| Formula | System | Functional | Remark | Trap energy above the valence band of 1L WS2, 0/-1 transition [eV] |
|---|---|---|---|---|
| vacant S site near the amorphous HfO2/monolayer WS2 interface | 1.5 Å into the monolayer WS2 from interface 1, at a site bonded to 3 W | TASK | one site in one model; the same calculation in HSE06 missed its lab check | 1.54 |